Calculated properties

At the LDA level, a bilayer of WSiGeN4 (N-Si-N-W-N-Ge-N from the bottom) on WSi2N4 in AbBcBbA CbBaBbC stacking (site order bottom to top, uppercase = anion, coherently strained layers) (remark: not checked against measurements) shows a stacking energy relative to AbBcBbA BaAcAaB of 45.39 meV per unit cell, a perpendicular distance between facing atomic planes of neighbouring layers of 3.190 Å, a change in electrostatic potential from the bottom vacuum to the top vacuum of -538.0 mV, an in-plane rigid-layer mode frequency of 5.4 cm^-1 and a rigid-layer compressional mode frequency of 19.2 cm^-1. According to HSE06-D3(BJ) on r²SCAN+rVV10 geometries, a bilayer of WSiGeN4 (N-Si-N-W-N-Ge-N from the bottom) on WSiGeN4 (N-Ge-N-W-N-Si-N from the bottom) in AbBcBbA CbBaBbC stacking (sites lettered from the bottom, anions in capitals) (remark: not checked against measurements; sensitive to the layer spacing, which this method didn't relax) has a stacking energy relative to AbBcBbA BaAcAaB of 75.12 meV per unit cell.